Simulation summary

Crystal & Space group & Case & Functional & Remark & Result \\
\hline
(0001)-oriented α-Al$_2$O$_3$ with a bare surface & - & band of the C-H stretch of CH3 bonded to Si (one mode per cell) at the reacting site after the step SiMe3(NMe2) → SiMe3* + NMe2*, cell area 1.4 nm² & GGA-PBEsol & such values missed their lab check in r2SCAN+rVV10; the product may have lower forms & harmonic vibrational wavenumber ν̃ 3044 cm⁻¹ \\
a-SiO$_2$ (4.1 OH/nm²) & - & band of the O-H stretch of hydrogen-bonded OH bonded to Si (one mode per cell) at the reacting site before the step O-H* + O-HfCl3* → (O)2HfCl2* + HCl (earlier: HfCl4 binds at O-H and loses Cl as HCl), cell area 1.5 nm² & GGA-PBEsol & such values missed their lab check in r2SCAN+rVV10; one small patch, and a learned potential made the glass & harmonic vibrational wavenumber ν̃ 3316 cm⁻¹ \\
AlN(10$\bar{1}$0) surface with each top-layer Al capped by one NH$_2$ and each top-layer N by one H & - & loss peak (mostly the N-H stretch of weakly hydrogen-bonded NH bonded to three Al) in the infrared difference spectrum (after less before, reacting groups only, field normal to the surface, 20 cm-1 line width) of the step N-H* + MoO2Cl2 → N-MoO2Cl* + HCl, cell area 0.9 nm² & r2SCAN+rVV10 & the product may have lower forms & harmonic vibrational wavenumber ν̃ 3297 cm⁻¹ \\
clean Si(001)-2×1 & - & band of the antisymmetric Si-H stretch of SiH3 bonded to Si (one mode per cell) at the reacting site after the step Si2H6(g) → Si2H5* + H* (at the two atoms of one dimer (bare Si and bare C)), 2.4 nm² cell & GGA-PBEsol & the product may have lower forms & harmonic vibrational wavenumber ν̃ 2139 cm⁻¹ \\
hydroxyl-terminated monoclinic HfO$_2$($\bar{1}$11) with 2.3 terminal and 2.3 bridged OH per nm² & - & band of the antisymmetric Hf-O stretch of O bonded to three Hf (mixed with the antisymmetric Hf-O stretch of O bonded to two Hf; skeletal bend at Hf bonded to seven O; one mode per cell) at the reacting site before the step (O)2HfCl2* + H2O → (O)2HfCl(OH)* + HCl (earlier: HfCl4 binds at O-H and loses Cl as HCl, then the grafted group loses Cl as HCl to another O-H), cell area 1.3 nm² & rev-vdW-DF2 & such values missed their lab check in r2SCAN+rVV10; less sure, as it couples to atoms that were held & harmonic vibrational wavenumber ν̃ 605 cm⁻¹ \\
β-Si$_3$N$_4$(0001) covered with NH$_2$ (6.0 nm⁻²) and NH (6.0 nm⁻²) & - & band of the Hf-O stretch of O bonded to C and Hf (mixed with the torsion of NH2 bonded to Si; one mode per cell) at the reacting site after the step N-H* + Hf(MeCp)2Me(OMe) → N-Hf(MeCp)2(OMe)* + CH4, cell area 1.5 nm² & GGA-PBEsol & such values missed their lab check in r2SCAN+rVV10; the product may have lower forms; less sure, as it couples to atoms that were held & harmonic vibrational wavenumber ν̃ 447 cm⁻¹ \\
4H-SiC & P6$_3$mc, No. 186 & N$_\text{C}$-N$_\text{i}$ complex, 4H polytype, charge 0, Cs symmetry, local vibrational mode: the 4th highest of 5, in a phonon gap & r²SCAN & its lab check passed, but had no case like this & ω$_{harm}$ 669 cm⁻¹; harmonic vibrational wavenumber after double ¹⁴N → ¹⁵N substitution of the defect's two N atoms 663 cm⁻¹ \\
C-type Y$_2$O$_3$ & - & F$_\text{O}$-N$_\text{O}$ complex, charge 0, C1 symmetry, local vibrational mode: the only one & r²SCAN & its lab check passed, but had no case like this; may lie within the host's longitudinal optical band & ω$_{harm}$ 653 cm⁻¹; harmonic wavenumber after ¹⁴N → ¹⁵N isotopic substitution at the defect N atom 639 cm⁻¹ \\